compound & symmetry & system & method & result \\
\hline
CaRhSe3 & Cmcm & +2% biaxial strain in the (001) plane, other dimensions held & DFT-r2SCAN & mean nearest-neighbor separation 2.627 Å; shortest bond length from Rh to its first coordination sphere 2.509 Å; distance from rhodium to the furthest atom in its first coordination sphere 2.542 Å \\
monoclinic Mn$_2$TiTe$_6$ & No. 12 & under +4.5% shear between [010] and [001] & rev-vdW-DF2 & mean nearest-neighbor separation 2.655 Å; shortest bond length from Te to its first coordination sphere 2.641 Å; distance from tellurium to the furthest atom in its first coordination sphere 2.775 Å \\
stannite SnHgCu$_2$Se$_4$ & No. 121 & (001) plane strained biaxially by +2%, remaining dimensions unchanged & DFT-r2SCAN & mean nearest-neighbor separation 2.509 Å; shortest bond length from Cu to its first coordination sphere 2.456 Å; distance from copper to the furthest atom in its first coordination sphere 2.456 Å \\
orthorhombic Ni$_7$CoB$_4$ & No. 38 & +2% [001] uniaxial strain, lateral dimensions fixed & DFT-PBEsol & mean nearest-neighbor separation 2.094 Å; shortest bond length from Ni to its first coordination sphere 2.110 Å; distance from nickel to the furthest atom in its first coordination sphere 2.702 Å \\